Simulation summary

| Compound | Symmetry | System | Functional | Remark | Result |
|---|---|---|---|---|---|
| CH3C(CH3)N adsorbed on the (111) facet of CoSi2 with Si as the terminating layer | - | - | r²SCAN+rVV10//rev-vdW-DF2 | the same calculation in rev-vdW-DF2 missed its lab check | formation energy (against CH4(g), NH3(g) and H2(g)) 2.02 eV |
| amorphous Si3N4 with 4.3 NH2 and 4.3 NH per nm² | - | reaction [C4H7O2]* + MoO2Cl2 → Cl* + [C4H7O2]MoO2Cl at a full inhibitor layer of butanoic acid (bound by nPrCOOH + NH2* → C4H7O2* + NH3; 4.3 per nm²), 1.16 nm² cell, gas at 10 Pa | transition-state theory on optB88-vdW//r²SCAN+rVV10 | not checked against measurements; a higher saddle may lie on the way; from a constrained structure, not a true saddle; its edge-sharing tetrahedra may be unusually reactive; one patch of a glass that a learned potential made; other bonds change too; the slab has a lower form; the true top may be higher; with estimated vibrations | log10 of the net rate per site in s⁻¹, ignoring competing reactions (250 °C) -23.3; log10 of the net rate per site in s⁻¹, ignoring competing reactions (400 °C) -18.2; log10 of the net rate per site in s⁻¹, ignoring competing reactions (550 °C) -14.9 |
| amorphous-phase InGaZnO4 | - | O atom (bonded to 1 In, 1 Ga and 2 Zn; 2.71 Å from the defect) at interstitial H (charge -1; as H on metal; nearest metals Zn at 1.7 Å, In at 1.9 Å, Zn at 2.7 Å, In at 2.9 Å and Ga at 3.3 Å) | LAK on r²SCAN geometries | such values missed their lab check; a learned potential made the glass; usually not the lowest form at this charge; includes a lasting rearrangement of the glass | quadrupole coupling C_Q of ¹⁷O 2.07 MHz |
| ordered Ga0.125Al0.875N | Cm, no. 8 | N-site O, ordered alloy, site 4b, coordination 3 Al + 1 Ga, mean host bond length 1.90 Å, optimal growth conditions for incorporation on this site, μ(O) = -4.21 eV and μ(N) = -1.3 eV with respect to the elements | r²SCAN with HSE06 band edges | a lower state may be missing; not checked against measurements | formation energy with Fermi level at valence band top (charge +1) -2.00 eV; formation energy with Fermi level at valence band top (charge -1) 7.18 eV; formation energy with Fermi level in mid gap 0.61 eV |
| wurtzite GaN | - | Ga-site K, spin magnetic moments of 2 and 1 μB in charge states 0 and -1, respectively | HISS | the spin is unsure; this method missed its lab check | transition level above valence band (0/-1) 1.59 eV; transition level below conduction band (0/-1) 2.47 eV |
| the reaction NH* + O* → OH* + N* on Si-terminated NbSi2(10-12) | - | - | r²SCAN+rVV10//rev-vdW-DF2 | the same calculation in rev-vdW-DF2 missed its lab check; the surface itself rearranges | activation barrier from the separately adsorbed reactants 1.13 eV |
| an adatom of Au on free-standing monolayer 2H-WSe2 | - | - | r²SCAN+rVV10 | such values missed their lab check | transition level above valence band (+1/0) 0.00 eV; transition level below conduction band (+1/0) 1.71 eV; transition level relative to the vacuum level (+1/0) -5.35 eV; transition level above valence band (0/-1) 1.38 eV; transition level below conduction band (0/-1) 0.32 eV; transition level relative to the vacuum level (0/-1) -3.96 eV |
| A-La2O3 | - | La-site Mn, spin magnetic moments of 4 and 5 μB in charge states 0 and -1, respectively | HISS + one-dimensional multiphonon theory with HSE06 coupling | a lower electronic state was found; the carrier changes its orbital on the way; one vibration describes it poorly; such values missed their lab check badly, and real capture can be far faster | direct multiphonon capture cross-section at 300 K (electron capture at charge 0) 9.8e-17 cm² |
| tetragonal SrTiO3 | I4/mcm | vacancy of Sr next to interstitial H, charge -1 | r²SCAN | - | Bader charge of O (one atom 1.7 Å from the defect's centre) -1.36 e; Bader charge of O (mean over 4 atoms 2.7 Å from the defect's centre) -1.27 e; Bader charge of O (one atom 2.8 Å from the defect's centre) -1.26 e; Bader charge of O (one atom 2.9 Å from the defect's centre) -1.27 e; Bader charge of Ti (mean over 2 atoms 3.0 Å from the defect's centre) 2.28 e; Bader charge of O (mean over 4 atoms 3.2 Å from the defect's centre) -1.26 e |
| clean W(100) | - | one impact of a neutral 8 eV He atom, normally incident, aimed 1.16 Å from one top-layer W atom and 1.63 Å from another, substrate temperature 0 K, depths relative to the highest substrate atom, negative above it | r²SCAN molecular dynamics | one trajectory, not a mean | kinetic energy of the slab (at 85.3 fs) 0.25 eV |
| dissociative ionization of gaseous CF3COF to CF3⁺ + FCO + 2e⁻ by electron impact | - | parent molecule: trifluoroacetyl fluoride | B2GP-PLYP-D3(BJ)//ωB97X-D3(BJ) | this method's mean absolute error is over its lab check's limit | thermochemical threshold energy at 0 K 12.78 eV |
| A15 Mo3Al | Pm-3n | r2SCAN structure | r²SCAN + SOC | - | mean Fermi velocity 5.15 ×10⁵ m/s |